Si(100)-(2×1) with two H atoms per dimer, one at each end, C atom (in C8H11O2Si; bonded to 2 C and Si) of the adsorbed product of the step Si-H* + SiPh(OMe)3 → Si-SiPh(OMe)2* + MeOH, adsorbed at a surface density of 0.85 × 10¹⁴ per cm² / r2SCAN on r2SCAN+rVV10 geometries (remark: the product may have lower forms) / initial-state Bader charge of C (no core hole): -0.62 e / net Bader charge of the core-ionized carbon atom, core-hole charge included: -1.49 e / adsorbate Bader electron gain in the core-hole state (overstates charge transfer): 0.45
amorphous Al2O3 with 7.2 F per nm², C atom (bonded to 3 H and C; C-C 1.54 Å; one of 2 alike) of intact adsorbed AlEt3, coverage 0.90 per nm² / r2SCAN on r2SCAN+rVV10 geometries (remark: one small patch, and a learned potential made the glass; the surface is metastable, as it has a lower form; partly dissociated, with a bond stretched by over 18%; a bond of the surface opens) / initial-state Bader charge of C (no core hole): 0.04 e / net Bader charge of the core-ionized carbon atom, core-hole charge included: -1.10 e / adsorbate Bader electron gain in the core-hole state (overstates charge transfer): 0.05 / range (max − min) of C 1s shifts over like atoms in the initial-state approximation: 0.32 eV
uncovered (111) face of rhodium, C atom (in C4H9S; bonded to 2 H, C and S) of reacted BuSH (split into C4H9S (on Rh) and H (on Rh)), adsorbed at a surface density of 1.01 × 10¹⁴ per cm² / r2SCAN on r2SCAN+rVV10 geometries (remark: other products may be lower) / initial-state Bader charge of C (no core hole): -0.10 e / net Bader charge of the core-ionized carbon atom, core-hole charge included: -1.06 e / adsorbate Bader electron gain in the core-hole state (overstates charge transfer): 0.71
α-cristobalite SiO2(101) with 4.9 Q³ silanols/nm², C atom (in C12H15Hf; bonded to 3 H and C; one of 2 alike) of the adsorbed product of the step O-Hf(MeCp)2(OMe)* → O-HfH(MeCp)2* + H2C=O (earlier: Hf(MeCp)2Me(OMe) binds at O-H and loses Me as CH4), adsorbed at a surface density of 0.61 × 10¹⁴ per cm² / r2SCAN on r2SCAN+rVV10 geometries (remark: the product may have lower forms) / initial-state Bader charge of C (no core hole): 0.02 e / net Bader charge of the core-ionized carbon atom, core-hole charge included: -1.14 e / adsorbate Bader electron gain in the core-hole state (overstates charge transfer): 0.07 / range (max − min) of C 1s shifts over like atoms in the initial-state approximation: 0.12 eV
uncovered (110) face of molybdenum, C atom (bonded to H, 2 C and Ru; one of 3 alike) of intact adsorbed (2,4-dimethylpentadienyl)(ethylcyclopentadienyl)ruthenium, adsorbed at a surface density of 0.89 × 10¹⁴ per cm² / r2SCAN on r2SCAN+rVV10 geometries (remark: partly dissociated, with a bond stretched by over 18%) / initial-state Bader charge of C (no core hole): -0.09 e / net Bader charge of the core-ionized carbon atom, core-hole charge included: -1.17 e / adsorbate Bader electron gain in the core-hole state (overstates charge transfer): 0.82 / range (max − min) of C 1s shifts over like atoms in the initial-state approximation: 0.20 eV
bare Ru(0001), C atom (bonded to 3 H and C; one of 3 alike) of intact adsorbed NEt3, coverage 0.99 per nm² / r2SCAN on r2SCAN+rVV10 geometries (remark: the hole is probably overscreened in this small cell; a charge-transfer final state, so the main line may lie higher) / net Bader charge of the core-ionized carbon atom, core-hole charge included: -1.10 e / adsorbate Bader electron gain in the core-hole state (overstates charge transfer): 0.45
uncovered (111) face of copper, C atom (bonded to 2 H, and to 3 Cu of the surface) of intact adsorbed CH2, adsorbed at a surface density of 1.14 × 10¹⁴ per cm² / r2SCAN on r2SCAN+rVV10 geometries / initial-state Bader charge of C (no core hole): -0.54 e / net Bader charge of the core-ionized carbon atom, core-hole charge included: -1.24 e / adsorbate Bader electron gain in the core-hole state (overstates charge transfer): 0.97
clean amorphous InGaZnO4 surface, C atom (in C6H16NSi; bonded to H, 2 C and N; one of 2 alike) of reacted SiH3(NiPr2) (split into C6H16NSi (on Ga and O) and H (on Zn)), adsorbed at a surface density of 0.86 × 10¹⁴ per cm² / r2SCAN on r2SCAN+rVV10 geometries (remark: one small patch, and a learned potential made the glass; other products may be lower) / initial-state Bader charge of C (no core hole): 0.26 e / net Bader charge of the core-ionized carbon atom, core-hole charge included: -0.78 e / adsorbate Bader electron gain in the core-hole state (overstates charge transfer): 0.14 / range (max − min) of C 1s shifts over like atoms in the initial-state approximation: 0.15 eV
bare monoclinic-phase HfO2 (-111) substrate, C atom (bonded to 2 O and C, and to O of the surface) of intact adsorbed acetic acid, adsorbed at a surface density of 0.76 × 10¹⁴ per cm² / r2SCAN on r2SCAN+rVV10 geometries (remark: at best metastable, as a reacted form is lower) / initial-state Bader charge of C (no core hole): 1.56 e / net Bader charge of the core-ionized carbon atom, core-hole charge included: 0.43 e / adsorbate Bader electron gain in the core-hole state (overstates charge transfer): 0.71
Ni2Si (space group Pnma, orthorhombic), C trapped at a vacancy of Ni, energetically most favorable Ni site, C adjacent to 3 Ni and 3 Si / DFT (r2SCAN) / QTAIM atomic charge q(C): -1.95 e / volume of the C atom's Bader basin: 11.2 Å³
pristine p(2×2)-reconstructed Ge(100) with buckled dimers, C atom (bonded to 3 H and C) of intact adsorbed acetic acid, adsorbed at a surface density of 0.78 × 10¹⁴ per cm² / r2SCAN on r2SCAN+rVV10 geometries (remark: less sure, as electrons probably drifted into a level that the hole pulls down) / net Bader charge of the core-ionized carbon atom, core-hole charge included: -1.09 e / adsorbate Bader electron gain in the core-hole state (overstates charge transfer): 0.24
bare (001) surface of C54-TiSi2, C atom (bonded to H and 2 C; 3.3 Å above the adsorbate-free surface's top heavy atom) of intact adsorbed pyridine, adsorbed at a surface density of 0.64 × 10¹⁴ per cm² / r2SCAN on r2SCAN+rVV10 geometries (remark: the thin slab distorts; the surface is metastable, as it has a lower form) / initial-state Bader charge of C (no core hole): 0.02 e / net Bader charge of the core-ionized carbon atom, core-hole charge included: -1.27 e / adsorbate Bader electron gain in the core-hole state (overstates charge transfer): 0.81